- Hf16C5N3 (R-3m): DFT-r2SCAN largest atomic moment 0.02 μB, magnetisation 0.03 T, size of the spin polarisation at Fermi level 25 %
- PdPt7 (Fm-3m): DFT-r2SCAN formation energy 0.0 eV per atom
- perovskite LuNdO3: r2SCAN+rVV10 (remark: 4f moments left out) net magnetic moment 0.0 μB per atom
- langasite-type TaGa3Ca3Si2O14, (10-10) face: DFT-r2SCAN semilocal electron affinity 3.25 eV, semilocal ionisation energy 7.98 eV
- Nb3As (Pm-3n): DFT-r2SCAN formation energy -0.4 eV per atom
- SnGa4Sb2Te (I-42m): DFT-r2SCAN energy of the cheapest swap of two unlike atoms 0.14 eV
- Mo2Ta3 (R-3m), (01-15) face: DFT-r2SCAN surface energy 2.9 J/m²
- Sc2S (P4/nmm): DFT-PBEsol formation energy -1.3 eV per atom
- Zn2Sr (Imma), (011) face: DFT-r2SCAN (remark: on (011), C next to Sr, H to Sr and Zn) barrier to splitting adsorbed CH4 in r2SCAN 1.35 eV, barrier to splitting gaseous CH4 in r2SCAN 1.22 eV, energy of CH4's fragments side by side in r2SCAN 0.57 eV, transition-state energy for splitting CH4 in r2SCAN 1.22 eV
- In2BiP (I-42d): DFT-HSE06 (remark: without spin-orbit coupling) theoretical band gap 0.0 eV
- Ag2AlBSe4 (I-4): DFT-r2SCAN theoretical band gap 1.8 eV
- CoTeO4 (P21/c): DFT-r2SCAN density 6.24 g/cm³, energy above competing phases 22 meV/atom, cohesive energy 4.20 eV/atom
- half-Heusler NiYSb: r2SCANh theoretical least direct gap 1.64 eV, theoretical band gap with spin-orbit coupling 0.63 eV, density 7.10 g/cm³, energy above competing phases -87 meV/atom
- Ag2GeSe2S (Cmc21): r2SCAN+rVV10 bulk modulus 52 GPa
- HgCd8Be7O16 (I-4): r2SCANh theoretical band gap with spin-orbit coupling 1.93 eV, density 6.72 g/cm³, energy above competing phases 154 meV/atom
- Ga2ZnGeN4 (Pmn21): DFT-HSE06 least vertical distance from the electrons' band to the next, near its edge, in HSE06, up to 5 eV 2.46 eV